Simulation summary

LiAuCm4O8 [Cmmm] / r2SCAN / field gradient Vzz (Au): 24.4 ×10²¹ V/m² / field gradient's asymmetry (Au): 0.00